Calculated properties

an N vacancy with added O near the interface of Si3N4 on the polar faces of GaN, 1.4 Å into the amorphous Si3N4 from interface 2, the N face, (000-1), of GaN against Si3N4 | TASK (remark: one site in one model; the same calculation in HSE06 missed its lab check) | transition level above valence band of GaN (+1/-1) 2.17 eV